| compound | symmetry | system | functional | result |
|---|---|---|---|---|
| FeRh₃Al₄ | P4/mmm | - | DFT (r2SCAN) | density ρ 7.58 g/cm^3; energy above the convex hull of competing phases 13 meV per atom; cohesive energy per atom 5.34 eV per atom; density of states at the Fermi energy 0.15 per eV per atom |
| Cd₃Ga₂Te₆ | C2 | - | hybrid DFT (HSE06) | calculated minimum vertical gap between the valence and conduction bands 1.50 eV; calculated E_gap with SO coupling 1.22 eV |
| ordered In₀.₅Al₀.₅N | Pna2₁ | cadmium-for-indium substitution | r2SCAN, against HSE06's band edges | defect acceptor level above the valence band edge 0.84 eV; deepest defect level measured from the nearest band edge 0.84 eV |
| Ti₄AlC₃(10-12) surface | P6₃/mmc | - | DFT (PBEsol) | specific surface energy 2.5 J/m^2 |
| GaAlAsP | R3m | - | an optimally tuned hybrid with spin-orbit coupling | calculated band gap 2.3 eV |
| alpha-PdBi₂(4 0 1) surface | C2/m | - | DFT (r2SCAN) | specific surface energy 0.4 J/m^2 |
| Mg₅CdS₆ | C2/m | - | r2SCAN+rVV10 | calculated minimum vertical gap between the valence and conduction bands 2.66 eV |
| RuIr₇ | Fm-3m | - | DFT (r2SCAN) | formation enthalpy 0.0 eV per atom |